| formula | system | method | remark | ¹⁷O quadrupolar coupling constant C_Q [MHz] |
|---|---|---|---|---|
| reduced-density amorphous InGaZnO4 (ρ = 5.53 g cm⁻³) | O atom (bonded to 1 In, 1 Ga and 1 Zn at 1.83 to 2.09 Å), melt-quench model no. 1, without defects | LAK on r2SCAN geometries | such values missed their lab check; a learned potential made the glass | 3.76 |